[r2SCAN+rVV10] free-standing (001) slab of polar orthorhombic (Pca21) Hf0.5Zr0.5O2 with 2 cation layers, Ps along c, interleaved Hf and Zr atomic layers, each surface carrying 2 H2O and the positive one donating 1 H⁺ to the negative one, counts per 26 Å² cell (remark: not checked against measurements): mean cation–anion bond length in cation layer 1 (numbered from the positively polarized face) = 2.140 angstrom, mean cation–anion bond length in cation layer 2 (numbered from the positively polarized face) = 2.135 angstrom
[r2SCAN+rVV10] free-standing (110) slab of polar orthorhombic (Pca21) ZrO2 with 8 cation layers, polar along c, each face carrying 2 H2O per 37 Å² surface cell (remark: not checked against measurements): ⟨d_bond⟩ in cation layer 1 from the surface (both faces averaged) = 2.107 angstrom, ⟨d_bond⟩ in cation layer 2 from the surface (both faces averaged) = 2.134 angstrom, ⟨d_bond⟩ in cation layer 3 from the surface (both faces averaged) = 2.146 angstrom, ⟨d_bond⟩ in cation layer 4 from the surface (both faces averaged) = 2.145 angstrom
[r2SCAN+rVV10] 12-cation-layer unsupported (100) slab of polar Pmn2_1 HfO2, indexed with a = 3.4 Å, b = 5.1 Å, c = 3.8 Å, no adsorbates (remark: not checked against measurements): ⟨d_bond⟩ in cation layer 1 from the surface (both faces averaged) = 2.044 angstrom, ⟨d_bond⟩ in cation layer 2 from the surface (both faces averaged) = 2.131 angstrom, ⟨d_bond⟩ in cation layer 3 from the surface (both faces averaged) = 2.120 angstrom, ⟨d_bond⟩ in cation layer 4 from the surface (both faces averaged) = 2.131 angstrom, ⟨d_bond⟩ in cation layer 5 from the surface (both faces averaged) = 2.127 angstrom, ⟨d_bond⟩ in cation layer 6 from the surface (both faces averaged) = 2.128 angstrom